First-principles data

At the r²SCAN level, FeSi (iron monosilicide) in C2/m, No. 12 shows a largest atomic magnetic moment of 1.86 μ_B, a saturation magnetisation μ_0M_s of 0.70 T, a magnitude of the spin polarisation of the Fermi-level density of states of 14 % and an energy gain of the FM state over the most stable alternative spin configuration of 13 meV per magnetic atom. Measurements on FeSi (phase not stated) find a saturation moment per atom of 0.1 μB (5 K, disordered alloy, per Fe atom, magnetisation measurements).
At the r2SCAN+rVV10 level, Cu2 Ru1 S3 in Pmmn, No. 59 (remark: the magnetic order is undecided) shows a largest atomic magnetic moment of 0.15 μ_B, a saturation magnetisation μ_0M_s of 0.04 T, a magnitude of the spin polarisation of the Fermi-level density of states of 14 % and an energy gain of the FM state over the most stable alternative spin configuration of 1 meV per magnetic atom.
According to r2SCAN+U+rVV10, Cu7Ni2H6Si12CO38 in P-1 (remark: the magnetic order is undecided) has a largest atomic magnetic moment of 1.72 μ_B, a saturation magnetisation μ_0M_s of 0.15 T and an energy gain of the FM state over the most stable alternative spin configuration of 0.0 meV per magnetic atom.
At the r²SCAN level, Fe5 Pd1 in P4/mmm, No. 123 (remark: the magnetic order is undecided) shows a largest atomic magnetic moment of 3.15 μ_B, a saturation magnetisation μ_0M_s of 2.16 T, a magnitude of the spin polarisation of the Fermi-level density of states of 64 % and an energy gain of the FM state over the most stable alternative spin configuration of 1 meV per magnetic atom.
At the r2SCAN+U level, Ga2 Ni2 O5 in P2, No. 3 (remark: the magnetic order is undecided) shows a largest atomic magnetic moment of 1.70 μ_B, a saturation magnetisation μ_0M_s of 0.07 T and an energy gain of the FM state over the most stable alternative spin configuration of -51 meV per magnetic atom.
According to r2SCAN+rVV10, Pt3 Sb5 Ti1 in P21, No. 4 (remark: the magnetic order is undecided) has a largest atomic magnetic moment of 0.99 μ_B, a saturation magnetisation μ_0M_s of 0.03 T, a magnitude of the spin polarisation of the Fermi-level density of states of 75 % and an energy gain of the FM state over the most stable alternative spin configuration of 0.0 meV per magnetic atom.
According to r²SCAN, GaMo3O6 in P1 has a largest atomic magnetic moment of 0.55 μ_B and a saturation magnetisation μ_0M_s of 0.00 T.
According to r2SCAN+U, Fe2 Mo1 O6 Sc1 in R3, No. 146 has a largest atomic magnetic moment of 3.94 μ_B, a saturation magnetisation μ_0M_s of 0.00 T and an energy gain of the FM state over the most stable alternative spin configuration of -163 meV per magnetic atom.
According to r²SCAN, As4 Ba3 Mo2 in P-1, No. 2 (remark: the magnetic order is undecided) has a largest atomic magnetic moment of 0.04 μ_B, a saturation magnetisation μ_0M_s of 0.01 T and a magnitude of the spin polarisation of the Fermi-level density of states of 9 %.
At the r2SCAN+rVV10 level, Co1 Ga2 Se3 in P-1, No. 2 shows a largest atomic magnetic moment of 1.54 μ_B, a saturation magnetisation μ_0M_s of 0.00 T, a magnitude of the spin polarisation of the Fermi-level density of states of 0.00 % and an energy gain of the FM state over the most stable alternative spin configuration of -38 meV per magnetic atom.
According to r2SCAN+rVV10, La2 Ni2 Se5 in Pnma, No. 62 has a largest atomic magnetic moment of 1.26 μ_B and a saturation magnetisation μ_0M_s of 0.00 T.
At the r2SCAN+U level, Li2 Mn4 O27 Ru3 Sr12 in P3, No. 143 shows a largest atomic magnetic moment of 4.15 μ_B, a saturation magnetisation μ_0M_s of 0.00 T and an energy gain of the FM state over the most stable alternative spin configuration of -39 meV per magnetic atom.
At the r²SCAN level, Co8 La3 Tl2 in P-3m1, No. 164 (remark: the magnetic order is undecided) shows a largest atomic magnetic moment of 1.74 μ_B, a saturation magnetisation μ_0M_s of 0.51 T, a magnitude of the spin polarisation of the Fermi-level density of states of 68 % and an energy gain of the FM state over the most stable alternative spin configuration of 1 meV per magnetic atom.
At the r²SCAN level, Mn5NiSi6 in P21 shows a largest atomic magnetic moment of 2.21 μ_B, a saturation magnetisation μ_0M_s of 0.00 T, a magnitude of the spin polarisation of the Fermi-level density of states of 0.00 % and an energy gain of the FM state over the most stable alternative spin configuration of -7 meV per magnetic atom.
At the r2SCAN+U level, Al1 F3 Mn2 O2 in P-1, No. 2 shows a largest atomic magnetic moment of 4.28 μ_B, a saturation magnetisation μ_0M_s of 0.00 T and an energy gain of the FM state over the most stable alternative spin configuration of -21 meV per magnetic atom.
According to r²SCAN, Ir1 Lu1 O4 in P21/c, No. 14 has a largest atomic magnetic moment of 0.72 μ_B, a saturation magnetisation μ_0M_s of 0.00 T, a magnitude of the spin polarisation of the Fermi-level density of states of 0.00 % and an energy gain of the FM state over the most stable alternative spin configuration of -21 meV per magnetic atom.
At the r²SCAN level, Cu1 F2 Li1 Na1 O1 in P1, No. 1 shows a largest atomic magnetic moment of 0.62 μ_B, a saturation magnetisation μ_0M_s of 0.00 T and an energy gain of the FM state over the most stable alternative spin configuration of -42 meV per magnetic atom.
According to r2SCAN+rVV10, Mo1 O5 W1 in P21/c, No. 14 (remark: the magnetic order is undecided) has a largest atomic magnetic moment of 0.15 μ_B and an energy gain of the FM state over the most stable alternative spin configuration of 0.0 meV per magnetic atom.
At the r2SCAN+rVV10 level, Bi2 Ni2 S5 in C2/m, No. 12 shows a largest atomic magnetic moment of 1.32 μ_B and a saturation magnetisation μ_0M_s of 0.00 T.
According to r2SCAN+rVV10, Ir1 O6 Si2 in P-1, No. 2 has a largest atomic magnetic moment of 0.36 μ_B, a saturation magnetisation μ_0M_s of 0.00 T and an energy gain of the FM state over the most stable alternative spin configuration of -5 meV per magnetic atom.
At the r2SCAN+U+rVV10 level, Fe1 O8 Ta2 Zn2 in C2/c, No. 15 (remark: the magnetic order is undecided) shows a largest atomic magnetic moment of 3.44 μ_B, a saturation magnetisation μ_0M_s of 0.32 T and an energy gain of the FM state over the most stable alternative spin configuration of -1 meV per magnetic atom.
According to r²SCAN, La1 Si1 Sr2 in Cmcm, No. 63 (remark: the magnetic order is undecided) has a largest atomic magnetic moment of 0.08 μ_B, a saturation magnetisation μ_0M_s of 0.04 T and a magnitude of the spin polarisation of the Fermi-level density of states of 9 %.
At the r²SCAN level, Mn5 Sn3 Zr2 in I4/mmm, No. 139 (remark: the magnetic order is undecided) shows a largest atomic magnetic moment of 4.08 μ_B, a saturation magnetisation μ_0M_s of 0.11 T, a magnitude of the spin polarisation of the Fermi-level density of states of 8 % and an energy gain of the FM state over the most stable alternative spin configuration of -65 meV per magnetic atom.
At the r²SCAN level, Ba1 Fe1 Sn1 in P-1, No. 2 (remark: the magnetic order is undecided) shows a largest atomic magnetic moment of 2.92 μ_B, a saturation magnetisation μ_0M_s of 0.35 T and a magnitude of the spin polarisation of the Fermi-level density of states of 34 %.
At the GGA-PBEsol level, Co8 Ge1 in I4/mmm, No. 139 shows a largest atomic magnetic moment of 1.46 μ_B, a saturation magnetisation μ_0M_s of 1.36 T, a magnitude of the spin polarisation of the Fermi-level density of states of 57 % and an energy gain of the FM state over the most stable alternative spin configuration of 87 meV per magnetic atom.
At the r²SCAN level, Co2 Cu1 In1 Mn1 Si1 in P4mm, No. 99 shows a largest atomic magnetic moment of 3.49 μ_B, a saturation magnetisation μ_0M_s of 0.00 T, a magnitude of the spin polarisation of the Fermi-level density of states of 0.00 % and an energy gain of the FM state over the most stable alternative spin configuration of -12 meV per magnetic atom.
At the r²SCAN level, Fe1 Si1 Tb1 in Pnma, No. 62 (remark: 4f moments left out) shows a largest atomic magnetic moment of 2.63 μ_B, a saturation magnetisation μ_0M_s of 0.00 T, a magnitude of the spin polarisation of the Fermi-level density of states of 0.00 % and an energy gain of the FM state over the most stable alternative spin configuration of -96 meV per magnetic atom. Experiment gives Fe1 Si1 Tb1 (PbFCl type, P4/nmm) a saturation moment per atom of 1.37 μB.
According to r²SCAN, Cr2InAs3 in P-6m2 has a largest atomic magnetic moment of 3.05 μ_B, a saturation magnetisation μ_0M_s of 0.00 T, a magnitude of the spin polarisation of the Fermi-level density of states of 0.00 % and an energy gain of the FM state over the most stable alternative spin configuration of -89 meV per magnetic atom.
At the r²SCAN level, BaMnSbSe4 in P-1 shows a largest atomic magnetic moment of 4.19 μ_B, a saturation magnetisation μ_0M_s of 0.00 T and an energy gain of the FM state over the most stable alternative spin configuration of -20 meV per magnetic atom.
At the r²SCAN level, C1 Fe6 in P-31m, No. 162 shows a largest atomic magnetic moment of 2.55 μ_B, a saturation magnetisation μ_0M_s of 2.32 T, a magnitude of the spin polarisation of the Fermi-level density of states of 53 % and an energy gain of the FM state over the most stable alternative spin configuration of 50 meV per magnetic atom.
At the r²SCAN level, B2 Mn1 Y1 in Pnma, No. 62 shows a largest atomic magnetic moment of 2.96 μ_B, a saturation magnetisation μ_0M_s of 0.00 T, a magnitude of the spin polarisation of the Fermi-level density of states of 0.00 % and an energy gain of the FM state over the most stable alternative spin configuration of -17 meV per magnetic atom.
According to r²SCAN, Ga1 Mn1 Ru1 in I-4m2, No. 119 has a largest atomic magnetic moment of 3.60 μ_B, a saturation magnetisation μ_0M_s of 0.00 T, a magnitude of the spin polarisation of the Fermi-level density of states of 0.00 % and an energy gain of the FM state over the most stable alternative spin configuration of -223 meV per magnetic atom. In the lab, Ga1 Mn1 Ru1 (C1_b half-Heusler, F-43m) shows a saturation moment per atom of 0.1 μB.